Simulation summary

Formula & Case & Method & Remark & Result \\
\hline
the gas-phase dissociative electron attachment e⁻ + Mo(iPrCp) → Mo⁻ + iPrCp & - & ωB97M-V//ωB97X-D3(BJ) & not checked against measurements & minimum energy thermochemically required for the reaction at 0 K 1.67 eV \\
AbA-BcB-stacked bilayer of Janus MoSSe (S-Mo-Se, bottom to top) on MoSe2 & sites lettered from the bottom, anions in capitals, strained to a common lattice & HSE06 on r²SCAN+rVV10 geometries & not checked against measurements & calculated VBM–CBM gap 1.19 eV \\
a-In-Zn-O (cation ratio In:Zn = 1:5) & O atom (bonded to 1 In and 3 Zn; 2.73 Å from the defect) at interstitial H (charge -1; as H on metal; nearest metals Zn at 1.6 Å, In at 2.1 Å, Zn at 2.6 Å, Zn at 3.2 Å and Zn at 3.2 Å) & r2SCAN & not checked against measurements; a learned potential made the glass; usually not the lowest form at this charge; without the cell's charged background, about 0.2 eV higher per unit of positive charge; with the core hole its sign may differ & initial-state O 1s binding energy relative to the average for oxygen in the defect-free film 0.23 eV; O 1s binding energy shift in the initial-state approximation, relative to the same atom without the defect -0.21 eV \\
reaction Co(iPr-amd)2* → Co(iPr-amd)* + iPr-amd* on Al/Co-terminated CoAl(110) & iPr-amd: N,N'-diisopropylacetamidinate & harmonic transition-state theory on RPBE//rev-vdW-DF2 & the program warned about an electronic state; the saddle has no imaginary mode on a rigid slab; may be bound too weakly, as this method favours another spin; DFT didn't follow the whole path & log₁₀(k_−1/s⁻¹), reverse step, per site with θ = 1 for each reacting adsorbate, T = 300 °C -8.7 \\
amorphous Al2O3 with 7.2 OH per nm² & reaction O-H* + MoO2Cl2 → O-MoO2Cl* + HCl at a full inhibitor layer of dichlorodimethylsilane (bound by SiMe2Cl2 + H* → SiC2H6Cl* + HCl; 3.6 per nm²), less one molecule per cell,, 1.11 nm² cell, gas at 10 Pa & transition-state theory on rev-vdW-DF2//r²SCAN+rVV10 & not checked against measurements; one patch of a glass that a learned potential made; the slab has a lower form; with estimated vibrations & Arrhenius activation energy referenced to the adsorbed state at 400 °C 1.24 eV; log10 k_fwd (k_fwd in s⁻¹, adsorbed reactant) at 400 °C 2.1; log10(k_rev/s⁻¹) at 400 °C 10.7; log10 of the fraction of impinging molecules that react at 400 °C -11.4 \\
Se impurity at the Σ9 (221)[1-10] symmetric tilt grain boundary in face-centered cubic Cu & one solute atom per 0.77 nm² & r2SCAN & only its sign was checked against measurements & solute-induced change in the work of separation per solute atom in the Rice-Wang model, lowest-energy site on either fracture surface (negative = embrittling) -2.06 eV; change in work of separation per unit area (solute at its most stable site on either fracture surface) -0.43 J/m2 \\
Mo(321) with adsorbed Mo(CH3)Cl & - & rev-vdW-DF2 & this method missed its lab check & ΔE_form (ref. Mo(s), CH4(g), HCl(g), H2(g)) -1.80 eV \\
AlN(0001), with three F for every four top Al atoms & etch step *AlF + *N + HF(g) + H2O(g) → *AlF-F + *N-H + H2O(g) (HF splitting its H-F bond over AlF and N, with H2O as the proton's relay), at a site with one N that starts bonded to Al at 1.91, Al at 1.93, Al at 1.94 and Al at 1.95 Å, 1.00 nm² cell & r²SCAN+rVV10 & the polar slab has an unscreened field & zero-point correction ΔE_ZPE to the adsorption energy of the co-adsorbed reactant pair 0.22 eV \\